Computed values

* AlGaHgS3Se [P1, triclinic], Se_Hg^× center, periodic cell with 35 atoms: DD-RSH-CAM computed widest gap near the Fermi level 2.676 eV, computed gap between filled and empty levels 2.676 eV
* Ta4Co5, (100) film, about 12 Å thick ({110} on the underlying cubic axes), with Ni for the outermost Co: HSE06 hybrid DFT work function 4.17 eV
* ZnLu2O4 [C2/m, monoclinic]: HSE06 hybrid DFT lattice constant a 13.24 Å, lattice constant b 3.461 Å, lattice constant c 9.652 Å
* In3ZnPt4Mg4 [P-43m, cubic]: r2SCAN meta-GGA bulk modulus 91 GPa
* Cu9Zn2Ge [P4/mmm]: HSE06 hybrid DFT density of states within about 0.4 eV of the Fermi level 0.215 states/eV per atom
* TaTe4 [C2/c], Ga substituting for Ta, 1 in 6: r2SCAN meta-GGA substitution energy 1.92 eV
* Al11Ti5 [Pmm2, orthorhombic]: DFT-LDA (remark: doubtful: it includes the strain energy of another functional's geometry) formation energy -0.19 eV/atom
* Mo2NbSe4Te2 [Cm, monoclinic]: vdW-DF (remark: doubtful: it includes the strain energy of another functional's geometry) formation energy -0.44 eV/atom
* KAsS3 [P21, monoclinic], Vac_K^× center, relative to the pure elements, supercell of 30 atoms: r2SCAN+D3(BJ)-ATM formation energy 4.02 eV
* ordered PbSe0.4Te0.6 (11-20) [R-3m, rhombohedral], film 4.5 angstroms in thickness: DFT (PBEsol) surface energy 0.26 J/m2
* SnCdNaKS4 (100) [I-4, tetragonal], film 10.5 angstroms in thickness: r2SCAN+rVV10 ionization potential 6.38 eV
* Ba2YOsO6 [Fm-3m], (110) surface, 8.8 Å film: r2SCAN meta-GGA (remark: not the ground state) surface energy 1.56 J/m2
* N2SI2 [P21/c, monoclinic], isolated sheet, 1-layer slab: r2SCAN+rVV10 electron affinity 3.82 eV
* Ni2Co6Fe [Immm, orthorhombic]: r2SCAN meta-GGA magnetic moment 1.70 μB/atom
* InLa8Mg2 (001) [C2/m, monoclinic], film 15.2 angstroms in thickness: r2SCAN meta-GGA density of states within about 0.2 eV of the Fermi level 1.108 states/eV per atom
* LaHCl2 [R3m, rhombohedral], isolated sheet, 3-layer stack: PET-OMAD-S+D3(BJ) (machine-learned potential) cleavage energy 0.36 J/m2
* Mo2WNbSi8 [P4/mmm, tetragonal], Vac_Si^× center (next to 4 Mo, 1 Nb and 5 Si), relative to the pure elements, supercell of 48 atoms: r2SCAN meta-GGA formation energy 2.90 eV
* FeHfB4 [Cmmm, orthorhombic], Vac_B^× center (site 3 of 3), periodic cell with 24 atoms: HSE06 hybrid DFT density of states within about 0.4 eV of the Fermi level 0.182 states/eV per atom
* CdCsBr2Cl [P4/mmm, tetragonal]: r2SCAN meta-GGA (remark: doubtful) hole mass (harmonic mean over directions) 0.538 m_e
* Rh9La3P2 [P-3m1, trigonal]: HSE06 hybrid DFT density of states within about 0.4 eV of the Fermi level 0.515 states/eV per atom
* Ni3Pt5Fe2 [P4/mmm, tetragonal]: EAM (force field) volume 12.7 Å³/atom
* Pd3Se (100) [Cmcm, orthorhombic], film 11.5 angstroms in thickness: HISS density of states within about 0.2 eV of the Fermi level 0.324 states/eV per atom
* SnFeLa2O6 (11-20) [R-3, rhombohedral], film 8.7 angstroms in thickness: HSEsol (remark: not the ground state; doubtful: the cell's symmetry or starting geometry may have kept it from a lower structure) work function 4.77 eV
* Cd3Hg5O8 [P1]: rev-vdW-DF2 energy of mixing from HgO and CdO in the Pnma structure 7.081 meV/atom